rev-vdW-DF2 run on W2Re2S5Te3 (space group P3m1), +2% biaxial strain in the (0001) plane finished: density of states within about 0.4 eV of the Fermi energy = 0.408 states/eV per atom, elastic strain energy = 9.753 meV per atom, average in-plane normal stress (+ tensile, − compressive) = 3.746 GPa
WC run on YCd2Ga2 (space group I4/mmm) finished: density of states within about 0.2 eV of the Fermi energy = 0.257 states/eV per atom
PBEsol run on Ag8CuIn3 (space group P3m1) finished: density of states within about 0.4 eV of the Fermi energy = 0.297 states/eV per atom
r2SCAN run on rutile nickelous fluoride finished: largest atomic spin magnetic moment = 1.739 μB [lab value: ordered moment 2 μB (rutile, for Ni)]
rev-vdW-DF2 run on Hf2TaSe4Te2 (space group C2/m), +0.75% shear strain between [010] and [001] finished: density of states within about 0.2 eV of the Fermi energy = 0.403 states/eV per atom, elastic strain energy = 0.143 meV per atom, shearing stress = 0.239 GPa
r2SCAN run on B1 zirconium(III) nitride, +2.25% shear strain between [001] and [110] finished: density of states within about 0.2 eV of the Fermi energy = 0.322 states/eV per atom, mean magnitude of the group velocity on the Fermi surface = 10.38 10⁵ m/s, elastic strain energy = 2.110 meV per atom, shearing stress = 2.601 GPa
SOGGA run on GdLa2O4Cl (space group P4/mmm) finished: V/N = 17.8 Å³/atom
r2SCAN run on Eu3Bi2 (space group R-3c) finished: largest atomic spin magnetic moment = 6.584 μB